Simulation summary

At the PBE0 level, cubic K2LiAlF6 (space group Fm-3m, no. 225) shows a calculated energy band gap of 10.79 eV.
According to r2SCAN, As2 La1 Rh1 Ru1 (space group I-4m2, no. 119) has a theoretical density of 8.47 g/cm3, an energy relative to the most stable decomposition products of 24 meV per atom, an energy of cohesion of 5.22 eV per atom and a density of states at the Fermi energy of 0.42 per eV per atom.
At the r²SCAN+U level, zinc cobaltite (ZnCo2O4) (space group Fd-3m, no. 227) shows an atomic volume of 9.4 A^3/atom.
According to PBE, BaCrS2 (space group P4/nmm) has a net spin moment of 0.00 μ_B/atom.
According to r²SCAN+U, with Er³⁺ and U = 5 eV, Er1 Na1 O2 (space group C2/c, no. 15) (U: 5, valence: 3) has a position of the highest occupied 4f level (r2SCAN+U) of -2.6 eV and a lowest empty 4f level in r2SCAN+U of 5.7 eV.
According to PBE, B2 Ir2 Pr1 (space group Fddd, no. 70) (spin polarization neglected) has a theoretical density of 11.87 g/cm3 and a density of states at the Fermi energy of 0.44 per eV per atom.
According to r2SCAN, BaLu2ZnO5 (space group P4/mbm) has a formation enthalpy of -3.03 eV per atom.
According to r2SCAN, tungsten tetraboride (WB4) (space group P6_3/mmc, no. 194) (spin polarization neglected) has a formation enthalpy of -0.24 eV per atom.
According to r2SCAN, Ni1 Sc1 (space group Cmcm, no. 63) has a net spin moment of 0.00 μ_B/atom.
According to HSE06, Cu1 F4 Rb1 (space group I4/mcm, no. 140) has a calculated energy band gap of 3.37 eV.
As measured, PbO2 (P42/mnm) has a cohesive energy of 3.34 eV per atom (heats of formation). As measured, PbO2 (plattnerite (tetragonal, C4), P42/mnm) has a density of 9.643 g/cm³. At the r2SCAN level, PbO2 (space group I41/amd) shows a theoretical density of 8.27 g/cm3, an energy relative to the most stable decomposition products of 76 meV per atom and an energy of cohesion of 3.72 eV per atom.
At the r²SCAN+U level, Ac1 Bi2 Ni1 O9 Re1 (space group P2_1, no. 4) shows a formation enthalpy of -1.93 eV per atom.
According to r²SCAN+U+rVV10, Br4 Cu1 V1 (space group P-1, no. 2) has an energy relative to the most stable decomposition products of 29 meV per atom.
At the PBEsol+DMFT at 600 K level, ZnCr2Se4 (space group Fd-3m) (double counting: following, kelvin: 600) shows a proportion of states on the magnetic ions at that gap's poorer edge of 22 %.
According to r²SCANh, Ac1 N3 O1 (space group I4/mmm, no. 139) has a calculated energy band gap of 3.50 eV.
According to r²SCAN+rVV10, As7 K3 (space group P6_3, no. 173) has a net spin moment of 0.00 μ_B/atom.
At the r2SCAN level, Eu1 Fe1 O2 (space group P4/mmm, no. 123) shows a theoretical density of 7.74 g/cm3, an energy of cohesion of 5.41 eV per atom and a density of states at the Fermi energy of 0.55 per eV per atom.
At the r2SCAN level, B4 Cr1 Hf1 (space group Cmmm, no. 65) shows a highest magnetic moment on any atom of 1.20 μB, a saturation magnetization of 0.00 T, an absolute spin polarisation at the Fermi level of 0.0 % and an energy of the lowest non-ferromagnetic order relative to the ferromagnetic state of -14.6 meV per magnetic atom.
At the r2SCAN level, Ca1 Ga2 Mn1 Si1 (space group P4/nmm, no. 129) shows a highest magnetic moment on any atom of 3.60 μB, a saturation magnetization of 0.00 T, an absolute spin polarisation at the Fermi level of 0.0 % and an energy of the lowest non-ferromagnetic order relative to the ferromagnetic state of -175.7 meV per magnetic atom.
At the r²SCAN+rVV10 level, Au1 In1 P2 (space group C222_1, no. 20) shows a modulus of rigidity of 17 GPa and an elastic modulus of 47 GPa.
According to r2SCAN, As4 Eu2 La1 Pd4 (space group Pmmm, no. 47) has a theoretical density of 8.41 g/cm3, an energy relative to the most stable decomposition products of 13 meV per atom, an energy of cohesion of 4.38 eV per atom and a density of states at the Fermi energy of 0.44 per eV per atom.
At the r²SCAN+U level, Fe1 Li1 Na1 O3 (space group Fdd2, no. 43) (remark: the magnetic order is undecided) shows a highest magnetic moment on any atom of 3.96 μB and an energy of the lowest non-ferromagnetic order relative to the ferromagnetic state of -2.8 meV per magnetic atom.
According to r²SCAN+U, SmMnO3 (space group R-3) has a theoretical density of 7.28 g/cm3 and an energy relative to the most stable decomposition products of 43 meV per atom.
According to PBE, Sr3BiBO3 (space group P63/mmc) has a theoretical density of 5.00 g/cm3, an energy relative to the most stable decomposition products of -40 meV per atom and an energy of cohesion of 5.17 eV per atom.
According to r²SCAN+rVV10, Ni2 O6 Pt1 (space group P-31m, no. 162) has a theoretical density of 7.29 g/cm3, an energy relative to the most stable decomposition products of 50 meV per atom and an energy of cohesion of 4.48 eV per atom.
At the r²SCAN+U level, F1 Mn1 O3 Ta1 (space group P2_1, no. 4) shows a theoretical density of 6.85 g/cm3 and an energy relative to the most stable decomposition products of 22 meV per atom.
According to HSE06, Bi2 Cl3 Rh1 Te3 (space group P31m, no. 157) has a calculated energy band gap of 1.70 eV.
According to r²SCAN+rVV10, Cu1 K2 Sb2 Zn1 (space group P-6m2, no. 187) has a formation enthalpy of -0.36 eV per atom.
At the r²SCAN+rVV10 level, Cl10 Cs6 Cu3 (space group Fmmm, no. 69) shows a formation enthalpy of -1.74 eV per atom.
At the PBE level, barium tellurite (BaTeO3) (space group P2_13, no. 198) shows a net spin moment of 0.00 μ_B/atom.
According to r²SCAN+rVV10, Bi2PtO2Br4 (space group C2/m) has a net spin moment of 0.00 μ_B/atom.
According to r2SCAN, Li3 O9 Ti4 (space group Cm, no. 8) (remark: the magnetic order is undecided) has a highest magnetic moment on any atom of 0.25 μB, a saturation magnetization of 0.07 T, an absolute spin polarisation at the Fermi level of 97 % and an energy of the lowest non-ferromagnetic order relative to the ferromagnetic state of 3 meV per magnetic atom.